DFT results

Q: What does r²SCAN give for rhombohedral ZnHfN$_{2}$ [R$\bar{3}$m]?
A: The average volume per atom is 13.7 Å³/atom.